DFT results

Within r2SCAN meta-GGA, monoclinic RbZnH₂Se₂O₆Br (P2/c, #13) is found to have a formation enthalpy of -1.19 eV/atom.
orthorhombic Sb₃AsS₆ (Cmc2₁, #36) was studied in r2SCAN+rVV10, where its formation enthalpy equals -0.18 eV/atom.
Within r2SCAN+rVV10, Ba3Sb2O (Pbam) is found to have a formation enthalpy of -1.79 eV/atom.
cubic TaHfSr₂O₆ (Fm-3m, #225) was studied in r2SCAN meta-GGA, where its formation enthalpy equals -3.35 eV/atom.
Within r2SCAN meta-GGA, trigonal AuPtRhBa₆ (P-31c, #163) is found to have a formation enthalpy of -0.51 eV/atom.
Within r2SCAN meta-GGA, cubic NbGaSr₂O₆ (Fm-3m, #225) is found to have a formation enthalpy of -2.97 eV/atom.
Ag4InGa (Cmcm) was studied in r2SCAN meta-GGA, where its formation enthalpy equals 0.00 eV/atom.
orthorhombic FeCoBiO₅ (Pbam, #55) was studied in r2SCAN+U, where its formation enthalpy equals -1.33 eV/atom.
tetragonal AlNi₂Ti₂ (P4/mbm, #127) was studied in r2SCAN meta-GGA, where its formation enthalpy equals -0.53 eV/atom.
Within r2SCAN+rVV10, Ba2MgIn2Bi4 (C2/m) is found to have a formation enthalpy of -0.62 eV/atom.
orthorhombic Mn₄CaP₂ (Cmmm, #65) was studied in r2SCAN meta-GGA, where its formation enthalpy equals -0.58 eV/atom.
Tl2Cr2GeSe6 (C2/m) was studied in r2SCAN+rVV10, where its formation enthalpy equals -0.59 eV/atom.
Within r2SCAN meta-GGA, monoclinic Ni₃Sb₂Se₂ (C2/m, #12) is found to have a formation enthalpy of -0.26 eV/atom.
rhombohedral Ni₇Te₆O₁₈Cl₂ (R-3, #148) was studied in r2SCAN+U, where its formation enthalpy equals -1.21 eV/atom.
trigonal V₃Se₂S₄ (P3m1, #156) was studied in r2SCAN+rVV10, where its formation enthalpy equals -0.96 eV/atom.
Within r2SCAN+rVV10, CaAcPS (R3m) is found to have a formation enthalpy of -2.02 eV/atom.
Within r2SCAN meta-GGA, hexagonal Ga₂Au₃Pd₃ (P-62m, #189) is found to have a formation enthalpy of -0.37 eV/atom.
Within r2SCAN meta-GGA, orthorhombic Al₁₁Ta₄Ti₉ (Cmmm, #65) is found to have a formation enthalpy of -0.34 eV/atom.
Within r2SCAN meta-GGA, ScMgZn4 (P6/mmm) is found to have a formation enthalpy of -0.29 eV/atom.
PbHg3F8 (Pm-3m) was studied in r2SCAN meta-GGA, where its formation enthalpy equals -1.85 eV/atom.
orthorhombic ZrBeSr₂S₅ (Cmc2₁, #36) was studied in r2SCAN meta-GGA, where its formation enthalpy equals -1.94 eV/atom.
monoclinic Ga₃Cr₄Zr₂N₃ (C2/c, #15) was studied in r2SCAN meta-GGA, where its formation enthalpy equals -0.77 eV/atom.
KTbTe4 (P4/nbm) was studied in r2SCAN+rVV10, where its formation enthalpy equals -1.11 eV/atom.
orthorhombic PaCdI₂F₆ (Cmmm, #65) was studied in r2SCAN+rVV10, where its formation enthalpy equals -2.83 eV/atom.
Within r2SCAN meta-GGA, trigonal LuCa₂Se₃ (P-3m1, #164) is found to have a formation enthalpy of -2.13 eV/atom.
tetragonal TaCu₂SmSr₂O₈ (P4/mmm, #123) was studied in r2SCAN+U, where its formation enthalpy equals -2.72 eV/atom.
Within r2SCAN meta-GGA, orthorhombic AlZn₃Sc₃ (Imm2, #44) is found to have a formation enthalpy of -0.39 eV/atom.
VFeBeAl (F-43m) was studied in r2SCAN meta-GGA, where its formation enthalpy equals -0.22 eV/atom.
trigonal ZrNiTeO₆ (P-31c, #163) was studied in r2SCAN+U, where its formation enthalpy equals -1.95 eV/atom.
Within r2SCAN meta-GGA, triclinic HgCs₂B₉Se₉ (P-1, #2) is found to have a formation enthalpy of -0.54 eV/atom.
Within r2SCAN meta-GGA, tetragonal AgIrBa₂C (P4/mmm, #123) is found to have a formation enthalpy of -0.23 eV/atom.
Within r2SCAN+rVV10, Rb2Pt(OH)6 (P-3) is found to have a formation enthalpy of -1.23 eV/atom.